Calculated properties

K2Dy3O(BO3)3 in Cm | r²SCAN | maximum electromechanical coupling coefficient k_t² 11.0 % | maximum longitudinal piezoelectric coefficient d33 23.3 pC/N | maximum longitudinal piezoelectric stress coefficient 1.37 C/m2 | maximum effective transverse piezoelectric coefficient e31,f 1.52 C/m2 | piezoelectric voltage coefficient g33 along the direction of its maximum 149.0 mV m/N | maximum piezoelectric energy-harvesting FOM (e31,f)²/(ε_0ε_r) 14.2 GPa
Cs3Ge3SbCl12 in R3m | r2SCAN+rVV10 | maximum electromechanical coupling coefficient k_t² 10.3 % | maximum longitudinal piezoelectric coefficient d33 20.2 pC/N | maximum longitudinal piezoelectric stress coefficient 0.57 C/m2 | maximum effective transverse piezoelectric coefficient e31,f 0.20 C/m2 | piezoelectric voltage coefficient g33 along the direction of its maximum 185.8 mV m/N | maximum piezoelectric energy-harvesting FOM (e31,f)²/(ε_0ε_r) 0.4 GPa
CsGeBrCl2 in P3_1 | r2SCAN+rVV10 | maximum electromechanical coupling coefficient k_t² 12.0 % | maximum longitudinal piezoelectric coefficient d33 18.1 pC/N | maximum longitudinal piezoelectric stress coefficient 0.51 C/m2 | maximum effective transverse piezoelectric coefficient e31,f 0.14 C/m2 | piezoelectric voltage coefficient g33 along the direction of its maximum 182.5 mV m/N | maximum piezoelectric energy-harvesting FOM (e31,f)²/(ε_0ε_r) 0.2 GPa
β-gallium oxyhydroxide in Pmn2_1 | r²SCAN | maximum electromechanical coupling coefficient k_t² 11.3 % | maximum longitudinal piezoelectric coefficient d33 7.8 pC/N | maximum longitudinal piezoelectric stress coefficient 2.01 C/m2 | maximum effective transverse piezoelectric coefficient e31,f 1.09 C/m2 | piezoelectric voltage coefficient g33 along the direction of its maximum 60.5 mV m/N | maximum piezoelectric energy-harvesting FOM (e31,f)²/(ε_0ε_r) 13.0 GPa
NaBaCoH6 in F-43m | r²SCAN | maximum electromechanical coupling coefficient k_t² 7.0 % | maximum longitudinal piezoelectric coefficient d33 21.7 pC/N | maximum longitudinal piezoelectric stress coefficient 0.58 C/m2 | piezoelectric voltage coefficient g33 along the direction of its maximum 214.0 mV m/N | hydrostatic piezoelectric strain constant 0.0 pC/N | max. piezoelectric shear coefficient d_shear 37.5 pC/N
alpha-LiNH2 in I-4 | r²SCAN | maximum electromechanical coupling coefficient k_t² 0.3 % | maximum longitudinal piezoelectric stress coefficient 0.09 C/m2 | maximum effective transverse piezoelectric coefficient e31,f 0.22 C/m2 | maximum piezoelectric energy-harvesting FOM (e31,f)²/(ε_0ε_r) 0.9 GPa | hydrostatic piezoelectric strain constant 0.0 pC/N
hexagonal barium iodide | r2SCAN+rVV10 | maximum electromechanical coupling coefficient k_t² 4.7 % | maximum longitudinal piezoelectric coefficient d33 22.0 pC/N | maximum longitudinal piezoelectric stress coefficient 0.43 C/m2 | piezoelectric voltage coefficient g33 along the direction of its maximum 202.4 mV m/N | hydrostatic piezoelectric strain constant 0.0 pC/N | max. piezoelectric shear coefficient d_shear 43.9 pC/N
NaZn2Cl5 in P2_1 | r2SCAN+rVV10 | maximum electromechanical coupling coefficient k_t² 19.9 % | maximum longitudinal piezoelectric stress coefficient 0.53 C/m2 | maximum effective transverse piezoelectric coefficient e31,f 0.45 C/m2 | maximum piezoelectric energy-harvesting FOM (e31,f)²/(ε_0ε_r) 3.5 GPa | hydrostatic piezoelectric strain constant 7.7 pC/N | largest squared coupling factor of the thickness-shear mode 25.1 %
SnSiF6 in P1 | r²SCAN | maximum electromechanical coupling coefficient k_t² 40.3 % | maximum longitudinal piezoelectric stress coefficient 2.00 C/m2 | largest squared coupling factor of the thickness-shear mode 47.0 %
rhombohedral PbZrO3 in R3m | r²SCAN | maximum electromechanical coupling coefficient k_t² 16.8 % | maximum longitudinal piezoelectric coefficient d33 33.5 pC/N | maximum longitudinal piezoelectric stress coefficient 3.68 C/m2 | maximum effective transverse piezoelectric coefficient e31,f 3.43 C/m2 | piezoelectric voltage coefficient g33 along the direction of its maximum 68.0 mV m/N | maximum piezoelectric energy-harvesting FOM (e31,f)²/(ε_0ε_r) 26.8 GPa
thiogallate-type cadmium thioaluminate | r²SCAN | maximum electromechanical coupling coefficient k_t² 1.6 % | maximum longitudinal piezoelectric coefficient d33 4.9 pC/N | maximum longitudinal piezoelectric stress coefficient 0.31 C/m2 | maximum effective transverse piezoelectric coefficient e31,f 0.27 C/m2 | piezoelectric voltage coefficient g33 along the direction of its maximum 70.8 mV m/N | maximum piezoelectric energy-harvesting FOM (e31,f)²/(ε_0ε_r) 1.1 GPa
barium zinc orthosilicate in I-4 | r²SCAN | maximum electromechanical coupling coefficient k_t² 2.2 % | maximum longitudinal piezoelectric coefficient d33 6.8 pC/N | maximum longitudinal piezoelectric stress coefficient 0.45 C/m2 | piezoelectric voltage coefficient g33 along the direction of its maximum 85.0 mV m/N | hydrostatic piezoelectric strain constant 0.0 pC/N | max. piezoelectric shear coefficient d_shear 12.6 pC/N
Sn3(PO4)F3 in R3 | r²SCAN | maximum electromechanical coupling coefficient k_t² 21.2 % | maximum longitudinal piezoelectric coefficient d33 40.9 pC/N | maximum longitudinal piezoelectric stress coefficient 1.19 C/m2 | maximum effective transverse piezoelectric coefficient e31,f 0.87 C/m2 | piezoelectric voltage coefficient g33 along the direction of its maximum 220.3 mV m/N | maximum piezoelectric energy-harvesting FOM (e31,f)²/(ε_0ε_r) 4.0 GPa
Ac2Ge3O9 in I23 | r²SCAN | maximum electromechanical coupling coefficient k_t² 2.8 % | maximum longitudinal piezoelectric coefficient d33 6.3 pC/N | maximum longitudinal piezoelectric stress coefficient 0.86 C/m2 | maximum effective transverse piezoelectric coefficient e31,f 0.85 C/m2 | piezoelectric voltage coefficient g33 along the direction of its maximum 48.4 mV m/N | maximum piezoelectric energy-harvesting FOM (e31,f)²/(ε_0ε_r) 5.8 GPa
Ca2SbO3(OH)3 in Cm | r²SCAN | maximum electromechanical coupling coefficient k_t² 34.9 % | maximum longitudinal piezoelectric coefficient d33 16.8 pC/N | maximum longitudinal piezoelectric stress coefficient 2.07 C/m2 | maximum effective transverse piezoelectric coefficient e31,f 0.22 C/m2 | piezoelectric voltage coefficient g33 along the direction of its maximum 182.5 mV m/N | maximum piezoelectric energy-harvesting FOM (e31,f)²/(ε_0ε_r) 0.7 GPa
lithium gallium oxide in I-42d | r²SCAN | maximum electromechanical coupling coefficient k_t² 3.0 % | maximum longitudinal piezoelectric coefficient d33 3.9 pC/N | maximum longitudinal piezoelectric stress coefficient 0.60 C/m2 | maximum effective transverse piezoelectric coefficient e31,f 0.58 C/m2 | piezoelectric voltage coefficient g33 along the direction of its maximum 63.9 mV m/N | maximum piezoelectric energy-harvesting FOM (e31,f)²/(ε_0ε_r) 5.4 GPa